At the transition-state theory on r2SCAN+rVV10 level, dicarbonyl(cyclopentadienyl)cobalt adsorbed on bare W(110) slab (1.13 nm² supercell) (remark: the adsorbed molecule has a nearly broken bond) shows an Arrhenius E_des for intact molecular desorption at 250 °C of 5.23 eV, a log10(ν_des / s⁻¹) for desorption of the intact molecule at 250 °C of 20.1, a common logarithm of k_des in s⁻¹ for the molecularly adsorbed species leaving intact at 150 °C of -42.3, a common logarithm of k_des in s⁻¹ for the molecularly adsorbed species leaving intact at 250 °C of -30.3, a common logarithm of k_des in s⁻¹ for the molecularly adsorbed species leaving intact at 350 °C of -22.3 and a common logarithm of k_des in s⁻¹ for the molecularly adsorbed species leaving intact at 450 °C of -16.5.